DFT results

r²SCAN+rVV10 predicts that C2/m Pt3Si(11-1) on Fm-3m CaS(100) (remark: this method failed a lab check: work of separation) has a work of separation (WoS) of 1.23 J/m2.